Simulation summary

| crystal | case | theory | remark | d_min(Cl_ads-Ti_surf) [Å] |
|---|---|---|---|---|
| atomic Cl adsorbed on TiN(111), with a full layer of O in the places of the next N, and H on one O in three | coverage 1.08 per nm² | rev-vdW-DF2 | an idealized termination; a bond of the surface opens | 2.23 |